Simulation summary

thermal ALD of Ti5Si3 on Si/Ti-terminated Ti5Si3(0001) from Ti(C6H6)2, then SiHCl3, then H2, doses: 10 Pa for 2 s then 100 Pa for 10 s then 100 Pa for 10 s, with 5 s purges | a mean-field microkinetic model on rev-vdW-DF2 (worse than guessing on published processes) (remark: this model missed its lab check; growth from the precursor alone may be false; the model has no sink for the precursor's carbon, so any that stays limits growth; some by-products' volatility is assumed; etching; that may be false, as this functional puts deposition too far uphill; the amount may depend on the film's assumed reach) | net GPC (Si, 300 °C) -2.3 atoms/nm² | net GPC (Ti, 300 °C) -3.8 atoms/nm²
thermal ALD of ZrSi2 on Si-terminated ZrSi2(021) (axes c < a < b) from ZrCpCl3, then SiH4, then H2, doses: 10 Pa for 2 s then 100 Pa for 10 s then 100 Pa for 10 s, with 5 s purges | a mean-field microkinetic model on rev-vdW-DF2 (worse than guessing on published processes) (remark: this model missed its lab check; the model has no sink for the precursor's carbon, so any that stays limits growth; no growth of ZrSi2, with solid SiC favoured; that may be false, as this functional puts deposition too far uphill) | net GPC (Si, 400 °C) 0.069 atoms/nm² | net GPC (Zr, 400 °C) 0.035 atoms/nm²